With RPBE//rev-vdW-DF2, we obtain for the reaction ScCl3* + SiH3* → ScCl2* + SiH3Cl* on Sc/Si-terminated ScSi(010) (axes c < a < b) (remark: no saddle was found on the path) an activation energy along the proposed path, from separately adsorbed reactants of 2.39 eV.
Calculations on the reaction SiI* + H* → HI* + Si* on Mo/Si-terminated tetragonal MoSi2(110) with rev-vdW-DF2 (remark: this method missed its lab check; no saddle was found on the path) yield an activation energy along the proposed path, from separately adsorbed reactants of 1.59 eV.